r2SCAN ΔSCF predicts that a Ga atom (neighbours O at 1.85, 1.88, 1.96, 2.01 and 2.17 Å; nearest metal Ga at 3.03 Å; 1.77 Å from the defect) at an O vacancy (charge +2; the missing O was bonded to 3 Ga; nearest metals Ga at 1.8 Å, Ga at 2.5 Å, Ga at 2.5 Å, Ga at 2.5 Å and Ga at 3.1 Å) in Ga2O3 in the amorphous state (remark: not checked against measurements; a learned potential made the glass; includes a lasting rearrangement of the glass; without the cell's charged background, about 0.2 eV higher per unit of positive charge) has a core-level Ga 2p binding-energy shift (relative to its element's mean in the defect-free film) of 0.72 eV.
harmonic transition-state theory on rev-vdW-DF2 predicts that the reaction AlHCl2* → AlCl2* + H* on Al-terminated Ni2Al3(10-11) (remark: this method missed its lab check on barriers) has a log10 of the forward rate constant in s⁻¹ (200 °C) of 7.9, a log10 of the forward rate constant in s⁻¹ (300 °C) of 8.8, a log10 of the forward rate constant in s⁻¹ (400 °C) of 9.5, a log10 of the backward rate constant in s⁻¹ (300 °C, per site at unit coverages) of 10.2 and a log10 of the reaction probability per collision from the gas (300 °C) of 0.0.
HSE gives Be on Al's site next to Ca on Al's site in wurtzite AlN in P63mc (charge -1, spin 1/2, about C1 symmetry, nucleus: Ca with 5 N at 2.18 to 2.92 Å, part of the defect, 2.21 Å from the atom with the most spin) (remark: the isotropic part lacks core polarization) an isotropic ⁴³Ca hyperfine coupling a of -25.5 MHz and an axial ⁴³Ca hyperfine coupling b (A∥ = a + 2b) of -7.75 MHz.
r²SCAN predicts that Al3Pd2 in P-3m1 (D513 structure, in shear on (0001) along [-12-10], other stresses relaxed) (remark: the indices depend on the axes' setting, which may be turned 180° about c from the usual one) has a shear modulus (at small strain) of 73 GPa.
r2SCAN + one-dimensional multiphonon theory with HSE06 coupling predicts that Ge on Al's site next to a vacancy of O in α-Al2O3 in R-3c (net spin 1 μB at charge 0 and 0 μB at charge -1) (remark: depends on where the coupling is taken; such values missed their lab check badly, and real capture can be far faster) has a direct multiphonon capture cross-section at 300 K (electron capture at charge 0) of 1.5e-15 cm².
BEEF-vdW on rescaled rev-vdW-DF2 geometries gives Mo(100) with subsurface interstitial N (1.3 N atoms/nm², most stable site up to 2.15 Å deep) (remark: the same calculation in rev-vdW-DF2 missed its lab check on pure metals; run without spin, though it may be magnetic) an absorption energy (N taken from gaseous NH3 minus 3/2 H2, negative if exothermic) of 0.77 eV.
rev-vdW-DF2//r2SCAN+rVV10 gives the reaction Zr* + 4 F* + 2 SiI4(g) → Zr vacancy + ZrF2I2(g) + 2 SiFI3(g) at a top Zr atom (originally bonded to 6 F) on (-111) surface of β-ZrF4 (1.80 nm² cell) (remark: r2SCAN+rVV10 missed its lab check on which materials etch) an overall reaction energy per atom removed of 1.74 eV.
PBEsol + non-self-consistent spin-orbit coupling on rescaled r2SCAN geometries predicts that a freestanding [2-1-10]-oriented nanowire, 0.83 nm in diameter, of tantalum disilicide in P6222 (18 atoms per repeat, as Ta6Si12) (remark: partly reconstructed from the ideal cut) has a density of states at the Fermi level of 0.292 states/(eV atom).
r²SCAN gives an O atom (bonded to 2 Ga and 1 Zn; to 2 Ga and 2 Zn without the defect; 3.12 Å from the defect) at an O vacancy (charge +2; the missing O was bonded to 1 Ga and 3 Zn; nearest metals Ga at 2.2 Å, Zn at 2.7 Å, Zn at 2.8 Å, Zn at 2.8 Å and Zn at 3.1 Å) in amorphous Ga-Zn oxide (Ga:Zn = 1:1) (remark: such values missed their lab check; a learned potential made the glass; includes a lasting rearrangement of the glass) a quadrupole coupling C_Q of ¹⁷O of 6.09 MHz and a field-gradient asymmetry η of 0.54.
r2SCAN on r2SCAN+rVV10 geometries predicts that reacted SiMe3(NMe2) (turned into C5H16NSi (with H from the slab, with no bond to the surface)) on zinc-blende ZnS(110) at one H2S per top Zn, of which 1/3 have split into SH and H (coverage 0.82 per nm²) (remark: the surface is metastable, as it has a lower form; other products may be lower) has a shift of the vacuum level by the adsorbate (relative to the adsorbate-free surface) of -1.55 eV.
r2SCAN ΔSCF on r2SCAN+rVV10 geometries predicts that a surface Si atom (bonded to Si, and to 3 O of the adsorbate; 1.7 Å below the adsorbate-free surface's top heavy atom) beside reacted RuO4 (split into ClO2Ru (with Cl from the slab, on Si) and 2 × O (on Si)) on Si(111), with one Cl on each top Si atom (coverage 0.87 per nm²) (remark: its lab check passed, but had no case like this; other products may be lower) has a core-level Si 2p3/2 binding energy (from the vacuum level of the adsorbate-free surface, calibrated to one measured line) of 106.71 eV, a core-level Si 2p3/2 binding-energy shift (relative to the substrate's own line) of 1.64 eV, an initial-state part of the Si 2p3/2 shift (relative to the substrate's own line) of 0.56 eV and a final-state (screening) part of the Si 2p3/2 shift (relative to the substrate's own line) of 1.08 eV.
rev-vdW-DF2 gives ligand dissociation Rh(CH3C(O)CHC(CH2)O)(C2H4)2* → Rh(C2H4)2* + CH3C(O)CHC(CH2)O* on the (100) facet of Rh (remark: this method puts whole depositions too far uphill) a reaction energy (each species adsorbed separately) of -0.67 eV.
r2SCAN with a full core hole predicts that an O atom (of a hydroxyl; neighbours Ga at 2.07 Å (which has 5 O), In at 2.12 Å (4 O); H at 0.979 Å; 0.98 Å from the defect) at interstitial H (charge +1; as a hydroxyl; nearest metals Ga at 2.5 Å, In at 2.6 Å, In at 2.7 Å, Ga at 2.9 Å and Zn at 3.0 Å) in amorphous In-Ga-Zn-O (In:Ga:Zn = 1:1:2) (1 eV broadening, energy scale calibrated to ZnO's measured peak) (remark: such values missed their lab check; a learned potential made the glass) has an onset of the O K-edge absorption (where the cross-section reaches 0.25 Mb) of 532.66 eV, a centroid of the O K-edge absorption (over 528 to 548 eV) of 539.12 eV, a peak energy of the O K-edge absorption (1st of 2 peaks) of 536.7 eV and a peak energy of the O K-edge absorption (2nd of 2 peaks) of 540.6 eV.
r²SCAN gives an O atom (bonded to 3 In and 1 Ga; 3.78 Å from the defect) at an O vacancy holding one H (charge +1; as H on metal; the missing O was bonded to 4 In; nearest metals In at 2.0 Å, In at 2.2 Å, In at 2.3 Å, In at 2.6 Å and In at 3.6 Å) in amorphous indium-gallium oxide (2:1 In:Ga) (remark: such values missed their lab check; a learned potential made the glass) a quadrupole coupling C_Q of ¹⁷O of -1.91 MHz and a field-gradient asymmetry η of 0.13.
r2SCAN on HSE06 geometries gives a Ga atom occupying a Hf lattice site adjacent to a Ti atom occupying a Hf lattice site (Ga_Hf–Ti_Hf) in ordered Hf0.5Zr0.5O2 in Pc (polar orthorhombic phase, Hf and Zr in alternate (001) planes, charge 0, spin 1/2, about C1 symmetry, nucleus: O with 2 Hf at 2.06 to 2.13 Å and 1 Zr at 2.17 Å, 4.77 Å from the atom with the most spin) (remark: a lower, rearranged state exists) a quadrupole coupling eQVzz/h of ¹⁷O of 0.86 MHz and a net spin on the atom (in its Voronoi cell) of 0.040 electrons.
ωB97M-V/SMD//B3LYP-D4 gives the aqueous cleavage of the Ga-O bond of Ga(OH)2(H2O)-OSn(OH)3 (a cluster model of an oxide of In, Ga, Zn or Sn, such as IGZO or ITO) by H2O2 (keeping its O-O bond) (3 further explicit waters, etchant at 1 mol/L, a path on which the metal first binds the new group) (remark: this method missed its lab check; the metal has fewer neighbors than in many solids, so may react far more easily than its film; the metal may hold too few waters; ωB97M-V's barriers on metals are below measured ones; forms with a further bridge, which can be much lower, were left out) a Gibbs energy barrier at 25 °C (largest rise from the reactants or any minimum reached first) of 44.7 kJ/mol and a log10 of the Eyring rate per bond in s⁻¹ (25 °C, 1 mol/L of etchant) of 5.0.
RPBE on rescaled r2SCAN geometries gives cleavage through a sheet of Sn on Cu sites in the (111) plane of Cu in Fm-3m (6.03 Sn per nm² or 1 per 3 primitive cells of the plane, neutral cell, cut between atomic planes 2.06 Å apart) (remark: not checked against measurements) a change in the rigid work of separation per Sn atom (from the pure crystal's) of -0.99 eV, a peak traction (in rigid separation, estimated at r2SCAN's peak opening) of 11.3 GPa and a relative change in the peak traction (from the pure crystal's, estimated at r2SCAN's peak opening) of -34.8 %.
r2SCAN with half a core hole predicts that an O atom (neighbours Ga at 1.81 Å (which has 4 O), Ga at 1.84 Å (4 O), Ga at 1.90 Å (5 O)) in amorphous gallium-zinc oxide (2:1 Ga:Zn) (defect-free, quenched sample 1, 1 eV broadening, energy scale calibrated to ZnO's measured peak) (remark: such values missed their lab check; a learned potential made the glass) has an onset of the O K-edge absorption (where the cross-section reaches 0.25 Mb) of 533.57 eV, a centroid of the O K-edge absorption (over 528 to 548 eV) of 539.55 eV, a peak energy of the O K-edge absorption (1st of 2 peaks) of 535.7 eV and a peak energy of the O K-edge absorption (2nd of 2 peaks) of 538.4 eV.
r²SCAN predicts that an In atom (bonded to 5 O; to 4 O without the defect; 3.96 Å from the defect) at interstitial H (charge -1; as H on metal; nearest metals In at 1.8 Å, In at 2.0 Å, Zn at 2.4 Å, Zn at 2.7 Å and In at 3.2 Å) in amorphous In-Ga-Zn oxide (In:Ga:Zn = 2:1:2) (remark: such values missed their lab check, which had only other elements; a learned potential made the glass; usually not the lowest form at this charge) has a quadrupole coupling C_Q of ¹¹⁵In of -184 MHz and a field-gradient asymmetry η of 0.88.
DD-RSH-CAM gives a B atom occupying a Si lattice site (B_Si) in zircon-type ZrSiO4 (remark: the carriers may be the host's own; a charge may not be stable; this method missed its lab check) a transition level above valence band (+2/+1) of 1.26 eV and a transition level below conduction band (+2/+1) of 6.74 eV.
r2SCAN+rVV10 predicts that a Ge atom (bonded to 4 Cl, and to 2 O of the surface) of intact adsorbed GeCl4 on hydroxylated (-111) face of monoclinic-phase HfO2 bearing 2.3 terminal and 2.3 bridging OH groups per square nanometer (coverage 0.76 per nm²) (remark: at best metastable, as a reacted form is lower) has a shortest bond length Ge-Cl of 2.22 Å, a longest bond length Ge-Cl of 2.42 Å, a shortest bond length Ge-O (to the surface) of 1.91 Å, a longest bond length Ge-O (to the surface) of 1.96 Å and a height above the adsorbate-free surface's top heavy atom of 1.0 Å.
HSE06 on r2SCAN geometries gives a Zn atom (neighbours O at 1.92, 1.93, 2.00 and 2.08 Å; nearest metal Zn at 2.96 Å; 2.37 Å from the defect) at interstitial H (charge +1; as a hydroxyl; nearest metals Zn at 2.4 Å, Ga at 2.4 Å, Zn at 2.6 Å, In at 2.7 Å and Ga at 2.8 Å) in amorphous In-Ga-Zn-O (In:Ga:Zn = 1:1:4) (remark: such values missed their lab check; a learned potential made the glass; includes a lasting rearrangement of the glass) a quadrupole coupling C_Q of ⁶⁷Zn of 21.8 MHz and a field-gradient asymmetry η of 0.69.
r2SCAN on HSE06 geometries predicts that an Ir atom occupying a Ga lattice site (Ir_Ga) in ZB gallium arsenide (charge +1, spin 1/2, about C3v symmetry, nucleus: As with 4 Ga at 2.45 to 2.46 Å, 6.14 Å from the atom with the most spin, mean of 3 alike) (remark: sensitive to the k-mesh; the isotropic part lacks core polarization; in a test radical the isotropic part was over 25% off the all-electron value) has an isotropic ⁷⁵As hyperfine coupling a of 47.4 MHz and an axial ⁷⁵As hyperfine coupling b (A∥ = a + 2b) of 5.53 MHz.
rev-vdW-DF2 predicts that the reaction Si2Cl6* → 2 SiCl3* on Si-terminated CoSi2(111) precovered with 1.3 iPr-amd per nm² (1.49 nm² cell, iPr-amd: N,N'-diisopropylacetamidinate) (remark: this method missed its lab check on clean surfaces' barriers; only an estimate, as no saddle converged) has an activation barrier from the adsorbed reactant of 1.97 eV and an energy of the transition state relative to the gas-phase reactant of 1.45 eV.